{"compound": "AlGeO3", "space_group": "P-31m", "method": "HSE06 with spin-orbit coupling where it matters, at 300 K", "HSE06 electron DOS mass [mₑ]": 0.43}
{"compound": "CaPdBi", "space_group": "Pnma", "system": "(201) surface", "method": "r²SCAN+rVV10", "workfunction [eV]": 3.51}
{"compound": "Cu2InAlS4", "space_group": "I-4, #82", "method": "r²SCAN+rVV10", "magnetic moment [μ_B/atom]": 0.00}
{"compound": "Sc4TeS2", "space_group": "R-3m, #166", "method": "r2SCAN", "surface energy of the most stable facet and termination [J/m^2]": 0.65, "electron work function for the energetically most favorable surface orientation and termination [eV]": 3.13}
{"compound": "B2 LuAu", "method": "derived from VASP (r²SCAN), and from the RPA on the lowest face (on RPBE's orbitals, with r²SCAN's relaxation)", "shear modulus × atomic spacing / surface energy (RPA)": 8.36}
{"compound": "Fe4Zn", "space_group": "Fmmm, #69", "method": "r2SCAN", "modulus of rigidity [GPa]": 62, "modulus of elasticity [GPa]": 164}
{"compound": "BaPdAs", "space_group": "P-6m2, #187", "method": "r2SCAN", "modulus of rigidity [GPa]": 27, "modulus of elasticity [GPa]": 70}
{"compound": "LaSc3Te6", "space_group": "P21/m", "method": "HSE06", "formation enthalpy [eV per atom]": -1.52}
{"compound": "(001) Ba2HfO4 surface", "space_group": "I4/mmm, #139", "method": "r2SCAN", "remark": "on (001), O next to Ba, H to Ba and O", "dissociation barrier of adsorbed H2O with the functional used in this calculation [eV]": 0.03, "ETS for H2O dissociation with this run's functional [eV]": -0.92}
{"compound": "AgCdVO4", "space_group": "Pnma, #62", "system": "start: HSE06", "method": "G₀W₀@HSE06", "minimum direct G0W0 band gap (HSE06 starting point) [eV]": 4.18, "smallest vertical gap relative to the band gap Eg, both from HSE06-based G₀W₀ [eV]": 0.09}
{"compound": "Sm2MnTiO6", "space_group": "P21/c", "method": "r²SCAN+U+rVV10", "remark": "4f levels left out", "theoretical minimum direct energy gap [eV]": 2.10, "theoretical electronic band gap Eg with SOC included [eV]": 2.06}
{"compound": "RbAu3Se2", "space_group": "P-3m1", "system": "(21-30) surface", "method": "r2SCAN", "specific surface energy [J/m^2]": 0.25}